[r2SCAN meta-GGA] trigonal Cr2 Mg1 O8 Si2 (P-3c1, No. 165): theoretical gap between occupied and unoccupied bands at the sampled k-points (may overestimate the band gap, reported as 0 below 0.1 eV) = 0.96 eV
[DFT (PBE)] La2Fe3Ge5 (Ibam): theoretical gap between occupied and unoccupied bands at the sampled k-points (may overestimate the band gap, reported as 0 below 0.1 eV) = 0.00 eV
[r2SCAN meta-GGA] monoclinic F5 Ni1 V1 (C2/c, No. 15): theoretical gap between occupied and unoccupied bands at the sampled k-points (may overestimate the band gap, reported as 0 below 0.1 eV) = 0.92 eV
[PBE+U] monoclinic B1 Mn1 O3 (C2/c, No. 15): theoretical gap between occupied and unoccupied bands at the sampled k-points (may overestimate the band gap, reported as 0 below 0.1 eV) = 0.35 eV
[PBE+U] tetragonal Mn2 O10 Sb1 Sr5 (I4/mmm, No. 139): theoretical gap between occupied and unoccupied bands at the sampled k-points (may overestimate the band gap, reported as 0 below 0.1 eV) = 0.00 eV
[PBE+U] monoclinic Cr3 F6 Li1 O2 (P2_1/c, No. 14): theoretical gap between occupied and unoccupied bands at the sampled k-points (may overestimate the band gap, reported as 0 below 0.1 eV) = 2.22 eV
[DFT (PBE)] orthorhombic Fe6 Ga6 Mn1 (Immm, No. 71): theoretical gap between occupied and unoccupied bands at the sampled k-points (may overestimate the band gap, reported as 0 below 0.1 eV) = 0.00 eV
[PBE+U] orthorhombic Co1 F5 K1 Pt1 (Imma, No. 74): theoretical gap between occupied and unoccupied bands at the sampled k-points (may overestimate the band gap, reported as 0 below 0.1 eV) = 0.28 eV